Computed values

[PET-MAD-S 1.6 (machine-learned potential)] monoclinic SnSi₃Ge₃C (Cm) (remark: doubtful: the cell and its end members may not have kept one structure): formation energy referenced to the Cm phases of SnSi₃Ge₄ and SnSi₃C₄ = 135.7 meV per atom
[GFN1-xTB (tight binding)] monoclinic SnSi₃GeC₃ (Cm) (remark: doubtful: the cell and its end members may not have kept one structure): formation energy referenced to the Cm phases of SnSi₃Ge₄ and SnSi₃C₄ = 20.93 meV per atom
[SCAN] monoclinic ordered Sn₀.₅Si₁.₅GeC (Cm) (remark: doubtful: it includes the strain energy of another functional's geometry): formation energy referenced to the Cm phases of SnSi₃Ge₄ and SnSi₃C₄ = 33.83 meV per atom